DFT results

r2SCAN+rVV10 run on CsRbNa2ZrO4 in Ima2, orthorhombic finished: crystal density = 4.02 g/cm^3, energy relative to competing phases = 59 meV/atom, cohesive energy per atom = 4.61 eV atom⁻¹
RPBE run on Sc3SiS2 in Immm, orthorhombic (remark: −0.29 eV on another face) finished: RPBE ΔE_ads(*N) = -0.66 eV
r2SCAN+rVV10 run on pure-silica chabazite (SiO2) in R-3m, rhombohedral finished: magnetic moment = 0.00 μ_B/atom
r2SCAN meta-GGA run on Co12Zn3InN3 in R-3m finished: formation enthalpy = 0.03 eV atom⁻¹
r2SCAN+rVV10 run on Sr2Cd2As2S in R-3m finished: magnetic moment = 0.00 μ_B/atom
r2SCAN+rVV10 run on Rb3SeS4 in C2, monoclinic finished: average surface energy of the equilibrium crystal shape = 0.23 J m⁻², equilibrium morphology flatness = 1.03
r2SCAN+U run on CuW2O6 in Immm finished: highest magnetic moment on any atom = 0.34 Bohr magnetons, spontaneous magnetization = 0.11 T, abs((N_↑ − N_↓)/(N_↑ + N_↓)) at E_F = 88 %, FM stabilisation energy against the most favourable competing order = 5 meV per magnetic atom
r2SCAN meta-GGA run on Lu2O2(CO3) (lutetium oxycarbonate) in Cmcm, orthorhombic, (110) facet finished: valence band maximum below the vacuum level = 6.86 eV
r2SCAN+rVV10 run on HgIn2SiSe4S2 in P-4, tetragonal finished: volume = 26.6 Å3/atom
r2SCAN meta-GGA run on La2RhO4 in Cmce, orthorhombic (remark: the magnetic order is undecided) finished: magnetic moment = 0.14 μ_B/atom
r2SCAN meta-GGA run on Sc3Ni2Si3 in Cmcm finished: formation enthalpy = -0.90 eV atom⁻¹
r2SCAN meta-GGA run on Zr2Ge(001) in I4/mcm, tetragonal finished: surface energy = 2.01 J m⁻²
r2SCAN meta-GGA run on TaIr7(112) in P4/mmm, tetragonal finished: surface energy = 2.52 J m⁻²
r2SCAN meta-GGA run on AlTaN2 in P63/mmc finished: formation enthalpy = -1.39 eV atom⁻¹
r2SCANh run on CaGa25SnAs27 in R3m, rhombohedral finished: crystal density = 5.20 g/cm^3, energy relative to competing phases = 41 meV/atom
r2SCAN+rVV10 run on LiCu2PSe4(123) in I-4, tetragonal (remark: may be polar) finished: surface energy = 0.52 J m⁻²
HSE06 hybrid DFT run on Li3Ga5N6 in R3m, rhombohedral finished: volume = 10.5 Å3/atom
r2SCAN meta-GGA run on KScSe2(10-11) in R-3m, rhombohedral finished: surface energy = 0.47 J m⁻²
r2SCAN+rVV10 run on beta-indium monoselenide(0001) finished: valence band maximum below the vacuum level = 5.94 eV
RPBE run on Co2Ir3(0001) in P63/mmc, hexagonal (remark: on (0001), nearest to Ir) finished: dissociative adsorption barrier of gas-phase H2 (RPBE) = 0.26 eV, H2 dissociation TS energy (RPBE) = 0.26 eV
r2SCAN meta-GGA run on PtSnTe in Pca21, orthorhombic finished: bulk modulus K = 106 GPa
r2SCAN meta-GGA run on WRe3ON7H4 in Pm finished: volume = 9.1 Å3/atom
r2SCAN meta-GGA run on NaGdOs3Si3 in P4/nmm, tetragonal (remark: the magnetic order is undecided) finished: highest magnetic moment on any atom = 7.05 Bohr magnetons, spontaneous magnetization = 0.58 T, abs((N_↑ − N_↓)/(N_↑ + N_↓)) at E_F = 7 %, FM stabilisation energy against the most favourable competing order = 0.0 meV per magnetic atom
r2SCAN+rVV10 run on FeB-type lanthanum monosilicide(001) finished: vacuum work function = 2.71 eV
HSE06 hybrid DFT run on Ca4Sb6O13 in Amm2, orthorhombic finished: calculated E_g (direct) = 2.90 eV, calculated fundamental gap including spin–orbit effects = 2.86 eV, crystal density = 4.99 g/cm^3, energy relative to competing phases = 56 meV/atom
HSE06 hybrid DFT run on La2MgAl2O7 in P-421m, tetragonal finished: calculated E_g (direct) = 6.04 eV
r2SCAN+rVV10 run on orthorhombic inverse perovskite Sr3SiO finished: bulk modulus K = 52 GPa
r2SCAN meta-GGA run on Ir7Ga8 in Pmmm, orthorhombic finished: crystal density = 14.63 g/cm^3, cohesive energy per atom = 5.28 eV atom⁻¹, DOS at the Fermi level = 0.315 per eV per atom
r2SCAN+rVV10 run on Hg4Be3SnTe8(110) in P-4, tetragonal finished: surface energy = 0.24 J m⁻²
r2SCAN meta-GGA run on PbSc4Hf2O12 in P-1 finished: magnetic moment = 0.00 μ_B/atom
the study of doping limits (r2SCAN, against HSE06's band edges) run on Rb2KBiO3 in P213, cubic finished: E_C − E_F at the n-type doping limit = 0.54 eV
r2SCAN meta-GGA run on GdHf6NbO16 in P1, triclinic finished: G = 91 GPa, tensile modulus = 230 GPa